Calculated properties

reaction cyclo[CH2CH2CHCHCH]* → CpH* + H* on Al-terminated D023-ZrAl3(110) by r²SCAN+rVV10//rev-vdW-DF2 (remark: not checked against measurements) → reaction energy with each species adsorbed separately 0.34 eV
cubic ZnS, titanium on the zinc site (TiZn), charge +2, atom: S with 1 Ti at 2.29 Å and 3 Zn at 2.46 Å, 2.3 Å from the defect by r²SCAN ΔSCF (remark: such values missed their lab check, which had only other elements) → S 2p XPS chemical shift relative to the defect-free host 1.10 eV, S 2p initial-state CLS vs. defect-free bulk 1.29 eV, final-state contribution to the S 2p core-level shift relative to the perfect crystal -0.19 eV
reaction H2* → 2 H* on Si-terminated IrSi(011) (axes b < a < c) precovered with 12.7 H per nm², 1.57 nm² cell by rev-vdW-DF2 (remark: this method missed its lab check on clean surfaces' barriers; DFT didn't follow the whole path; the clean surface's value is doubtful) → change in apparent activation energy relative to the clean surface, both measured from the gas phase -0.27 eV
the reaction Cu(acac)2(g) + 5/2 [AlH(CH3)2]2(g) → CuAl(s) + 2 Al(acac)(CH3)2(g) + 2 Al(CH3)3(g) + 5/2 H2(g), acac: acetylacetonate by rev-vdW-DF2 (remark: this method missed its lab check, putting depositions too far uphill) → E_elec(products) − E_elec(reactants) -4.03 eV, free energy change of the reaction at 200 °C, 1 bar of each gas -6.03 eV, free energy change of the reaction at 300 °C, 1 bar of each gas -6.41 eV, free energy change of the reaction at 400 °C, 1 bar of each gas -6.80 eV
ordered Ga0.5Al0.5Sb (space group P-4m2), vanadium on the gallium site, an ordered alloy by DD-RSH-CAM → minimum V–Sb interatomic distance in charge state 0 2.69 Å, magnitude of the V displacement from its lattice site for defect charge 0 0.05 Å, minimum V–Sb interatomic distance in charge state -1 2.73 Å, magnitude of the V displacement from its lattice site for defect charge -1 0.20 Å
diamond (Fd-3m) with B on 3.12% of the C sites (5.5×10²¹ cm⁻³), periodic array of neutral dopants, at the undoped r2SCAN lattice, no spin-orbit coupling by TASK on r²SCAN geometries (remark: not checked against measurements) → εv − εF for the undoped host with a jellium background at matched hole concentration 0.918 eV
baddeleyite-type HfO2, sulfur-vacancy pair (SO–VO), in its lowest form at each charge by hybrid DFT (HSE06) (remark: not checked against measurements) → algebraically smallest eigenvalue of Pij, the elastic dipole tensor, in the 0 charge state (positive if the crystal expands) -5.1 eV, middle principal value of the elastic dipole tensor Pij at q = 0 (positive = expands the crystal) 3.9 eV, largest principal value of the elastic dipole tensor in charge state 0 (positive for lattice expansion) 20.7 eV
amorphous oxide of In and Ga in the atomic ratio 1:2, Ga atom (bonded to 5 O; 3.36 Å from the defect) at an O vacancy (charge 0; the missing O was bonded to 1 In and 2 Ga; nearest metals Ga at 1.6 Å, In at 1.7 Å, Ga at 1.9 Å, Ga at 3.0 Å and Ga at 3.4 Å) by HSE06 on r²SCAN geometries (remark: such values missed their lab check; a learned potential made the glass) → ⁷¹Ga quadrupolar coupling constant C_Q 12.1 MHz
CH3CHNCH3* dissociating to CH3CNCH3* + H* on Al/Cu-terminated θ-CuAl2(101) by optB88-vdW//rev-vdW-DF2 (remark: the same calculation in rev-vdW-DF2 missed its lab check) → forward barrier Ea,fwd, referenced to the adsorbed reactant 0.94 eV, transition-state energy referenced to the vapour-phase reactant -0.50 eV
Ga substituting for Al near the interface of Al2O3 on GaN(0001), 1.1 Å into the amorphous Al2O3 from interface 2, the N face, (000-1), of GaN against Al2O3, at a site bonded to 1 N + 4 O by hybrid DFT (HSE06) (remark: one site in one model; one charge is only metastable; this method missed its lab check) → +1/0 trap level above the GaN valence band edge -0.03 eV, (+1/0) charge transition level below the CBM of GaN 3.24 eV, defect level (+1/0) above EV of a-Al2O3 1.30 eV, conduction band minimum of amorphous Al2O3 minus the (+1/0) charge transition level 4.14 eV
Ir(hfac)(CO)2* → Ir(CF3C(O)CC(CF3)O)(CO)2* + H* on Ir(111) + 23.0 B/nm², 1.61 nm² cell, hfac: hexafluoroacetylacetonate by RPBE//rev-vdW-DF2 (remark: the surface itself rearranges; the layer rearranges into a higher form than its reference, and a lower one may exist; the layer has a lower arrangement that the search missed; the search may have missed a lower arrangement of the layer) → forward barrier Ea,fwd, referenced to the adsorbed reactant 1.95 eV
adsorbate-free AlSb(110), neutral Ga atom on Al's site, 1.61 nm² cell by r²SCAN+rVV10 → net Bader charge on the Ga atom in the outermost atomic layer 0.36 e, Bader atomic charge of Ga in layer 2 0.38 e, Bader atomic charge of Ga in layer 3 0.39 e, atoms-in-molecules charge of Ga, fourth atomic layer 0.41 e, sixth-layer Ga Bader charge 0.41 e
NbAl3 (space group I4/mmm), D022 structure, under a constant hydrostatic tension of 2 GPa, in tension along [100], other stresses relaxed, stress and strain counted from the hydrostatic state by DFT (r2SCAN) → ΔH at tensile strain ε = 1% 1.1 meV/atom, ΔH at tensile strain ε = 2.5% 6.7 meV/atom, ΔH at tensile strain ε = 5% 25.9 meV/atom, ΔH at tensile strain ε = 7.5% 56.5 meV/atom, ΔH at tensile strain ε = 10% 97.1 meV/atom, ΔH at tensile strain ε = 12.5% 145.7 meV/atom
reactant complex of the gas-phase abstraction CuCl + GeH3 → Cu + GeH3Cl, doublet by ωB97M-V//ωB97X-D3(BJ) (remark: not checked against measurements) → ΔH_298 with respect to the isolated reactants -116.3 kJ/mol
uncovered (110) face of molybdenum, C atom (bonded to 3 C and Ru; one of 2 alike) of intact adsorbed (2,4-dimethylpentadienyl)(ethylcyclopentadienyl)ruthenium, coverage 0.89 per nm² by r²SCAN+rVV10 (remark: partly dissociated, with a bond stretched by over 18%) → d_min(C–C) 1.42 Å, max. C-C bond distance 1.50 Å, C–Ru bond length 2.33 Å, height relative to the topmost heavy atom of the surface before adsorption 3.4 Å
rearranged form of bare C54-TiSi2(001), after adsorbing 23.0 O per nm², removal of one surface atom as SiO(g), 1.57 nm² cell by r²SCAN+rVV10 (remark: not checked against measurements; a rebuilt layer, which a real surface needn't reach; an upper bound) → lowest removal energy found among the sites, with any ligands supplied by the surface 5.87 eV
non-crystalline ZrO2 layer over a non-crystalline Al2O3 underlayer, Zr atom (bonded to 5 O at 2.01 to 2.19 Å and 1 Al at 3.15 Å; 2.1 Å from the defect's centre; 1.0 Å into the amorphous ZrO2 from the interface) at an O vacancy (charge 0; 0.1 Å into the amorphous Al2O3 from the interface) in a stack by HSE06 ΔSCF (remark: atoms' shifts narrowly missed their lab check; one small model of the interface) → Zr 3d chemical shift from the average binding energy in the bulk-like region of the amorphous ZrO2 in the absence of the defect -0.61 eV
oxygen vacancy with an added hydrogen atom near the interface of amorphous Al2O3 deposited on β-Ga2O3(-201), 1.4 Å into the amorphous Al2O3 from interface 1 by hybrid DFT (HSE06) (remark: one site in one model) → integrated spin density in charge state +1 0.00 Bohr magnetons, closest-neighbor bond length of the H atom, to Al, charge state +1 1.771 Å, IAO atomic charge of H for the defect in charge state +1 -0.26 e
RuCp2 adsorbed on GaN(0001), with three F for every four top Ga atoms, coverage 0.95 per nm², intact by RPBE-D3//r²SCAN+rVV10 (remark: not checked against measurements; the slab has an unscreened polarization field; a bond of the surface opens) → electronic adsorption energy ΔE_ads, exothermic negative -1.49 eV
diamond cubic Si, gold-iron pair (Au_Si–Fe_i), charge -1, spin 2, about Cs symmetry, nucleus: Si with 4 Si at 2.33 to 2.43 Å and 1 Fe at 2.41 Å, 2.41 Å from the atom with the most spin, mean of 2 alike by PBEsol on HSE06 geometries (remark: the ground state is unsure; another electronic state than HSE06's; not a gapped ground state in this method; the isotropic part lacks core polarization) → isotropic part of the ²⁹Si hyperfine tensor 1.14 MHz, ²⁹Si dipolar hyperfine coupling T (A∥ = a_iso + 2T) 1.43 MHz
reaction NiCp(NO)* → Ni(cyclo[CCHCHCHCH])(NO)* + H* on Ni-terminated δ-Ni2Si(100) (axes b < a < c) precovered with 5.7 CH3 per nm², 1.05 nm² cell by harmonic transition-state theory on optB88-vdW//rev-vdW-DF2 (remark: the same calculation in rev-vdW-DF2 missed its lab check on clean surfaces' barriers; the layer rearranges into a higher form than its reference, and a lower one may exist; may be too fast, as any rise to the separated fragments isn't counted) → log₁₀ of the forward rate constant kf (s⁻¹) at 200 °C -0.2, log₁₀ of the forward rate constant kf (s⁻¹) at 300 °C 2.3, log₁₀ of the forward rate constant kf (s⁻¹) at 400 °C 4.0, log10 of the probability of reaction per impinging gas molecule at 300 °C, provided the layer does not block it -0.8
low quartz (SiO2), zirconium-fluorine pair (Zr_Si–F_i), charge 0, spin 1/2, about C1 symmetry, nucleus: O with 1 Si at 1.67 Å and 1 Zr at 2.16 Å, with the most spin by hybrid DFT (HSE06) → ¹⁷O principal hyperfine coupling constant (smallest in magnitude) 77.0 MHz, principal component of A(¹⁷O) with the second-largest magnitude 78.6 MHz, oxygen-17 hyperfine interaction tensor eigenvalue farthest from zero -281 MHz, core-polarization contribution to the ¹⁷O isotropic hyperfine coupling constant 102 MHz
4H-SiC (space group P6_3mc), carbon-fluorine pair (C_Si–F_i), on the hexagonal site of Si, net spin 1 μB at charge 0 and 0 μB at charge -1, in a metastable form at charge -1 by hybrid DFT (HSE06) (remark: one charge is never the lowest (negative U); the pair isn't bound at some charges; such energies were too low in their lab check) → vertical defect-to-conduction-band transition energy, initial charge -1 1.21 eV, vertical optical emission energy, defect to valence band, charge -1 before capture 1.93 eV
Sn(NMe2)4 adsorbed on a free monolayer of WSe2, coverage 0.66 per nm², intact by r²SCAN+rVV10 → Bader net charge on the adsorbed molecule or its fragments -0.01 e, E_vac(after adsorption) − E_vac(before adsorption) -0.33 eV